DFT results

- MgCd2HgSe4 (P3m1): DFT-r2SCAN formation energy -0.81 eV/atom
- K2TlAsI6 (R3): r2SCAN+D4 hole mass (harmonic mean over directions) 0.239 m_e
- Au5AgZn (P4/mmm): DFT-PBEsol elastic constant C33 144.3 GPa, elastic constant C44 44.39 GPa, Poisson's ratio (Hill average) 0.419, longitudinal speed of sound in a polycrystal 3.276 km/s, transverse speed of sound in a polycrystal 1.221 km/s, elastic Debye temperature 159.5 K
- HfTaWMo (Pm), on the lattice of TiTaWMo: DFT-PBEsol resistivity at 300 K 13.6 μΩ cm
- Cu2HgSiSe4 (I-42m): OFR2 (remark: doubtful: it includes the strain energy of another functional's geometry) formation energy -0.30 eV/atom
- Ag3As11 (Cm), +2% biaxial strain in the (001) plane: DSH computed smallest direct gap 1.395 eV
- Cu2HgTiS4 (I-42m): GAM formation energy -0.38 eV/atom
- TiNi4Ga (C2/m): DFT-r2SCAN (remark: doubtful: the average over energy may be far from the value at the Fermi level itself, and can even change the other way) density of states within about 0.4 eV of the Fermi level 0.652 states/eV per atom
- Br2ICl (C2/m), +3% biaxial strain in the (001) plane, other dimensions held: HSE06+D3 computed band gap 2.28 eV
- Ta2NbMo3 (R-3m): PET-OMAD-S (machine-learned potential) bulk modulus 214 GPa
- SnBi4S7 (P-3m1), -1.2% uniaxial strain along [11-20]: rVV10 computed smallest direct gap 0.532 eV
- SrB2Te4 (Cccm): DFT (LDA) (remark: doubtful: it includes the strain energy of another functional's geometry) formation energy -0.23 eV/atom
- Mn2FeRu (Pmm2), at 4 GPa: DFT-HSE06 (remark: without LO-TO splitting) highest zone-center phonon 272 cm-1
- PdSiS3 (C2/m), -2.25% uniaxial strain along [010]: r2SCAN+rVV10 longest distance from Si to its first shell of neighbours 2.141 Å, mean transverse strain 0.677 %
- K2NaH3F6 (C2/m): r2SCAN+D4 (remark: doubtful) hole mass (harmonic mean over directions) 7.054 m_e
- PbSbO2I (P2_1/m): DFT-HSE06 formation energy -1.11 eV/atom